First-principles data

Th3P4-type La$_{3}$Te$_{4}$ was studied in derived from the RPA on formation and cohesion (on r²SCAN's orbitals), where its energy of formation of the compound per atom of tellurium at the RPA level equals -2.98 eV.